InGaAl2O6 (R3)
functional: GGA-PBE
modulus of rigidity (Hill average): 93.70 GPa
E_VRH: 242.3 GPa
elastic constant C11: 357.7 GPa
elastic constant C12: 156.1 GPa
elastic constant C13: 104.7 GPa

NbSi3CGe3 (R3m)
functional: PET-OMat-S (machine-learned potential)
modulus of rigidity (Hill average): 18.39 GPa
E_VRH: 51.21 GPa
elastic constant C11: 87.95 GPa
elastic constant C12: 66.59 GPa
elastic constant C13: 67.19 GPa
elastic constant C33: 165.5 GPa

TiAgAl (P3m1)
functional: EAM (force field)
modulus of rigidity (Hill average): 22.77 GPa
E_VRH: 62.75 GPa
elastic constant C11: 134.6 GPa
elastic constant C12: 74.28 GPa
elastic constant C13: 58.18 GPa
elastic constant C33: 122.8 GPa

YPt2 (Fd-3m)
functional: PET-MAD-S 1.6 (machine-learned potential)
modulus of rigidity (Hill average): 70.94 GPa
E_VRH: 184.2 GPa
elastic constant C11: 222.3 GPa
elastic constant C12: 117.1 GPa
elastic constant C44: 86.67 GPa
polycrystalline Poisson's ratio ν (Hill average): 0.298